Within DFT-LDA, a parallel bilayer of MgCl2 on H-MoTe2 in AbA AbC stacking (stacking sequence read from the bottom up, capital letters denote anions, lattice-matched by strain) (remark: not checked against measurements) is found to have a relative energy vs. AbA BcA stacking of 41.65 meV per unit cell, a vdW gap d_vdW (atomic plane to atomic plane) of 3.894 Å and an electrostatic potential offset between vacuum plateaus (top minus bottom) of 79.3 mV. Within rev-vdW-DF2, a parallel bilayer of CdI2-type ZnCl2 on H-MoTe2 in AbA CaB stacking (stacking sequence read from the bottom up, capital letters denote anions, lattice-matched by strain) (remark: not checked against measurements; sensitive to the choice of valence shells) is found to have a relative energy vs. AbA BcA stacking of 10.84 meV per unit cell and a vdW gap d_vdW (atomic plane to atomic plane) of 3.431 Å.